DFT results

Q: What does diffusion Monte Carlo on cohesion (with LDA's fixed nodes) give for AlSiCN in Pmc2₁?
A: The DMC cohesive energy is 5.96 eV atom⁻¹.

Q: What does diffusion Monte Carlo on cohesion (with LDA's fixed nodes) give for BaSi₆N₈ in Imm2?
A: The DMC cohesive energy is 5.90 eV atom⁻¹.

Q: What does diffusion Monte Carlo on cohesion (with LDA's fixed nodes) give for As₂TeSe₂ in Pmn2₁?
A: The DMC cohesive energy is 2.72 eV atom⁻¹.

Task: estimate the diffusion Monte Carlo on cohesion (with LDA's fixed nodes) result for BaAlF₅ in P2₁2₁2₁.
Answer: DMC cohesive energy 5.56 eV atom⁻¹

Q: What does diffusion Monte Carlo on cohesion (with LDA's fixed nodes) give for palmierite-type Ba₃(PO₄)₂?
A: The DMC cohesive energy is 5.80 eV atom⁻¹.

Q: What does diffusion Monte Carlo on cohesion (with LDA's fixed nodes) give for zinc-blende MgSe?
A: The DMC cohesive energy is 3.55 eV atom⁻¹.
Experiment gives MgSe (phase not stated) a cohesive energy of 662 kJ/mol (heats of formation).

Task: estimate the diffusion Monte Carlo on cohesion (with LDA's fixed nodes) result for KBaBO₃ in C2/m.
Answer: DMC cohesive energy 5.56 eV atom⁻¹

Q: What does diffusion Monte Carlo on cohesion (with LDA's fixed nodes) give for chalcopyrite LiAlTe₂?
A: The DMC cohesive energy is 3.38 eV atom⁻¹.

Task: estimate the diffusion Monte Carlo on cohesion (with LDA's fixed nodes) result for Mg₂Si₅N₈ in Cc.
Answer: DMC cohesive energy 5.676 eV atom⁻¹

Task: estimate the diffusion Monte Carlo on cohesion (with LDA's fixed nodes) result for BaSr₂MgSi₂O₈ in P3̄m1.
Answer: DMC cohesive energy 6.03 eV atom⁻¹

Task: estimate the diffusion Monte Carlo on cohesion (with LDA's fixed nodes) result for CaIF in P4/nmm.
Answer: DMC cohesive energy 4.49 eV atom⁻¹

Q: What does diffusion Monte Carlo on cohesion (with LDA's fixed nodes) give for CaSc₂F₈ in I4̄2m?
A: The DMC cohesive energy is 5.80 eV atom⁻¹.